Task: estimate the r²SCAN result for the (1 1 -2) facet of RuCoSrO5 (No. 15) (remark: on (11−2), with the saddle 0.46 eV below the gas).
Answer: energy barrier for dissociative chemisorption of H2O(g) with the chosen functional 0.00 eV